Calculated properties

r2SCAN+rVV10 run on Ba2SnTiO6 (No. 225), indium-for-tin substitution, substitution level 1/4 (remark: doubtful: it includes the strain energy of another functional's geometry) finished: energy of substitution = 2.32 eV
LDA run on TiTaW2Mo4 (No. 166), iron-for-titanium substitution, substitution level 1/4 (remark: doubtful) finished: energy of substitution = 1.40 eV
GGA-PBEsol run on rock-salt lead(II) sulfide (110) surface, 12.5 Å thick film finished: ionization potential (IP) = 4.56 eV [measured: PbS (Fm-3m): ionisation energy = 5 eV (photoemission threshold)]
GGA-PBEsol run on HfC, (001) film, about 9 Å thick, with Zr for the outermost Hf finished: DOS within ~0.2 eV of E_F = 0.165 states/eV per atom
GGA-PBEsol run on AuCu3-type YPt3, cobalt-for-platinum substitution, substitution level 1/24 finished: a = 4.053 Å, average of the 12 shortest interatomic distances from the doping site = 2.834 Å, relative change in volume per atom = -0.705 %
HSE run on ordered BiSbSe1.5Te1.5 (No. 8), neutral interstitial oxygen atom, 30 atoms/cell finished: calculated max. energy gap near E_F = 0.587 eV, calculated energy of the lowest unoccupied state relative to the highest occupied state = 0.587 eV
PET-OMat-S+D3(BJ) (machine-learned potential) run on GaSBr (No. 59) finished: volume = 22.9 A^3/atom
GGA-PBEsol run on α-cobalt (0001) surface (No. 194), 4.0 Å thick film finished: specific surface energy = 2.48 J m⁻² [measured: Co (β (HCP), P63/mmc): mean surface energy = 2.1 J/m²]
r²SCAN run on ordered AlSb0.75As0.25 (No. 215), zinc-for-aluminum substitution, substitution level 1/16 finished: calculated max. energy gap near E_F = 1.068 eV, calculated energy of the lowest unoccupied state relative to the highest occupied state = 0.000 eV
GGA-PBE run on ordered Zr0.5Ti0.5Se2 (No. 10) finished: DOS within ~0.2 eV of E_F = 0.213 states/eV per atom
PET-OMat-S (machine-learned potential) run on IrRhZnGe (No. 216) finished: frequency of the lowest Γ-point optical mode (negative values denote imaginary frequencies) = 137.3 cm-1
GGA-PBEsol run on Cd10Hg2SeSTe10 (No. 1) (remark: doubtful: the gap is so narrow that the bands may be inverted) finished: m_h* (harmonic average over directions) = 0.085 m₀
LDA run on MgGeTi2O6 (R3) (remark: doubtful: it includes the strain energy of another functional's geometry) finished: alloy formation enthalpy from the R-3 parent compounds GeTiO3 and MgTiO3 = 61.34 meV atom⁻¹
GGA-PBEsol run on Ga2Al2SnO8 (C2/m), neutral O vacancy (site 3 of 4), 39-atom cell, from the pure elements finished: formation energy = 5.76 eV
r2SCAN+D3(BJ) run on 2H-tin disulfide, isolated sheet, 3-layer finished: electron effective mass = 0.38 m₀
GGA-PBEsol run on Li4BaP2 (No. 141), neutral lithium-on-phosphorus antisite, 28 atoms/cell (remark: doubtful: the moment doesn't fit the electron count, so bands are partly filled on this k-mesh) finished: total magnetic moment per cell = 0.890 Bohr magnetons, highest spin moment of any atom = 0.021 Bohr magnetons
MS2 run on ordered Ta0.5Nb0.5Sb (100) surface (No. 44), 9.2 Å thick film finished: calculated band gap = 0.00 eV
GGA-PBEsol run on Al2O3 (aluminum oxide) (No. 152), (0001) surface plane, 8.3 Å thick film finished: ionization potential (IP) = 7.01 eV
PBE+D3(BJ) run on GaAlNP (P3m1), (11-20) surface, 7.0 Å film finished: E_vac − E_CBM = 3.79 eV
GGA-PBE run on TiTa (100) surface (No. 65), 6.5 Å thick film (remark: doubtful: it includes the strain energy of another functional's geometry) finished: specific surface energy = 2.05 J m⁻²
GGA-PBE run on ordered Ge0.5Si0.5O2 (100) surface (No. 31), 4.2 Å thick film finished: ionization potential (IP) = 7.15 eV
optB88-vdW run on GeSi2 (100) surface (No. 12), H-capped slab of thickness 11.7 Å finished: ionization potential (IP) = 4.83 eV
PET-OMat-S (machine-learned potential) run on Sn (Fm-3m), (111) surface, 8.4 Å film finished: specific surface energy = 0.24 J m⁻² [measured: Sn (phase not stated): mean surface energy = 0.685 J/m² (at high temperature, zero creep)]
GGA-PBEsol run on LaNi4Ga (No. 187) finished: a = 5.111 Å, c lattice constant = 3.827 Å, mass per unit volume = 8.507 g/cc, average nearest-neighbor distance = 2.497 Å, average distance d_avg from Ga to the 6 nearest atoms = 2.433 Å